Calculated properties

At the r2SCAN level, the asymmetric 48.2° grain boundary (5 -7 1)/(-1 -1 1) (Σ15) in bcc W shows a largest void radius, taken to atomic centers with no atomic radius subtracted of 2.29 angstrom.
According to ωB97M-V/SMD//B3LYP-D4, the splitting of Si(OSiH3)2(OH)-OSiH3 (model cluster for SiO2) at its Si–O bond by the OH⁻ anion together with the N(CH3)4⁺ cation in aqueous medium (3 additional explicit water molecules, 1 M preassociated etchant, associative pathway) (remark: this method missed its lab check) has a ΔEel(separated reactants → reactant complex) of -96.8 kJ mol⁻¹, a relative electronic energy of TS1 (Si–O formation and H transfer, separated reactants set to zero) of -44.7 kJ mol⁻¹, an electronic energy of INT (adduct) relative to infinitely separated reactants of -102.4 kJ mol⁻¹, a ΔE(TS2, Si–O cleavage) relative to separated reactants of -70.7 kJ mol⁻¹ and an E_elec(PC) rel. to isolated reactants of -96.4 kJ mol⁻¹.